Simulation summary

r²SCAN+rVV10 gives a hydroxylated tetragonal SrTiO3(001) surface with SrO termination in reconstructed form, carrying OH that bridge two Sr and lattice OH, after 3.3 OH per nm² were exchanged for F (in-plane supercell area: 1.21 nm2) (remark: from a provisional projection) a bond-averaged F-Sr ICOHP for added F atoms with Sr coordination number 2 of -0.97 eV and a mean fluorine–strontium bond order (ICOBI) for added fluorine bound to 2 Sr of 0.11.